Crystal  Space group  System  Functional  Result
ordered Nb₀.₅Ta₀.₅  P4/mmm  -  DFT (LDA)  density of states within about 0.2 eV of the Fermi energy 1.233 states/eV per atom
Ti₂PbSrO₆  P4/mmm  under 6 GPa  PET-OMAD-S (machine-learned potential)  mean atomic volume 11.5 Å^3/atom
6R-CaSi₂  R-3m  -  DFT (PBEsol)  bulk elastic modulus 66 GPa
ZrSiC₂  P6₃mc  uniaxially strained by -1.5% along [0001]  optB88-vdW  average electron effective mass 0.50 m0